Calculated properties

Within r2SCAN, EuZn (space group Pm-3m) is found to have a lowest-energy plasmon of 9.68 eV. Pt5AgSi (space group P4/mmm) was studied in r2SCAN, where its lowest-energy plasmon equals 23.12 eV. Within r2SCAN, La2RhCu (space group P2_1/m, no. 11) is found to have a lowest-energy plasmon of 10.53 eV and an energy width ΔE of the hyperbolic window of 0.00 eV. NdPdZn (space group P-62m) was studied in r2SCAN, where its lowest-energy plasmon equals 12.24 eV. Within r2SCAN, Hf2CuAl3 (space group R-3m, no. 166) is found to have a lowest-energy plasmon of 16.22 eV and an energy width ΔE of the hyperbolic window of 0.00 eV. BaSr2LaRh (space group P4/mmm) was studied in r2SCAN, where its lowest-energy plasmon equals 4.56 eV and its optical transparency window width ΔE above the plasmon equals 0.00 eV. Within r2SCAN, Rh3InPbS2 (space group R-3m, no. 166) is found to have a lowest-energy plasmon of 14.15 eV and an energy width ΔE of the hyperbolic window of 0.00 eV. Within r2SCAN, Cu7Ag (space group Fm-3m, no. 225) is found to have a lowest-energy plasmon of 9.52 eV. V2AuAl (space group I4/mmm, no. 139) was studied in r2SCAN, where its lowest-energy plasmon equals 16.19 eV and its energy width ΔE of the hyperbolic window equals 0.00 eV. Within r2SCAN, EuPtGe3 (space group I4mm) is found to have a lowest-energy plasmon of 14.70 eV and an energy width ΔE of the hyperbolic window of 0.00 eV. Pd7Au (space group Fm-3m, no. 225) was studied in r2SCAN, where its lowest-energy plasmon equals 21.75 eV. Within r2SCAN, PuNi (space group Cmcm, no. 63) is found to have a lowest-energy plasmon of 12.97 eV.